Formula & System & Functional & Remark & Result \\
\hline
a-InZnO (In:Zn = 1:1) & Zn atom (with a share of the trapped electrons; neighbours O at 1.95 and 1.96 Å; nearest metal Zn at 2.59 Å; 1.35 Å from the defect) at an O vacancy (charge 0; the missing O was bonded to 1 In and 3 Zn; nearest metals Zn at 1.4 Å, Zn at 1.8 Å, Zn at 1.9 Å, In at 2.3 Å and Zn at 3.0 Å) & r²SCAN & such values missed their lab check; a learned potential made the glass & ⁶⁷Zn quadrupole coupling constant (C_Q) 40.9 MHz; quadrupole asymmetry parameter η 0.16 \\
Ta at the Σ11 STGB (boundary plane (113), tilt axis [1-10]) in fcc Cu & 1.18 solute atoms per nm² & PBEsol & the same calculation in r2SCAN missed its lab check & minimum segregation energy over all sites, relative to the most stable bulk Cu site (negative if bound) -0.30 eV \\